{"formula": "triclinic KHBrI", "sg": "#1", "xc": "r²SCAN", "highest zone-centre vibration of the computed cell [cm⁻¹]": 1744}
{"formula": "tetragonal ordered Mg₀.₅Zn₀.₅O", "sg": "#122", "xc": "r²SCAN", "highest zone-centre vibration of the computed cell [cm⁻¹]": 552.9}
{"formula": "monoclinic ZrSnO₄", "sg": "#12", "xc": "rigid-ion Morse (force field)", "highest zone-centre vibration of the computed cell [cm⁻¹]": 931.2, "energy of mixing from SnO2 and ZrO2 in the C2/m structure [meV/atom]": -0.795}
{"formula": "monoclinic ordered Mg₀.₆Cd₀.₄", "sg": "#12", "xc": "PET-MAD-S 1.6 (machine-learned potential)", "highest zone-centre vibration of the computed cell [cm⁻¹]": 289.6}